Simulation summary

| crystal | symmetry | theory | remark | energy of mixing from HfIrSn and ZrIrSn in the Pnma structure [meV/atom] |
|---|---|---|---|---|
| Sn$_{4}$Ir$_{4}$ZrHf$_{3}$ | Pm | MS-PBEl | doubtful: it includes the strain energy of another functional's geometry | 0.666 |